Computed values

[PBEsol] Fe [Im3̄m], in shear on (110) along [1-11], other stresses relaxed: initial shear modulus = 90 GPa
[r2SCAN] melt-quenched amorphous InGaZnO₄ (quench rate 3 K/ps), 12 O atoms (those within 4 Å of the defect) at an O vacancy holding one H (charge +1; as H on metal; the missing O was bonded to 3 In and 1 Zn; nearest metals In at 2.1 Å, In at 2.1 Å, In at 2.5 Å, Zn at 2.7 Å and Ga at 3.1 Å) (remark: not checked against measurements; a learned potential made the glass; without the cell's charged background, about 0.2 eV higher per unit of positive charge): mean initial-state ΔEB(O 1s) relative to the same atoms with no defect = 0.18 eV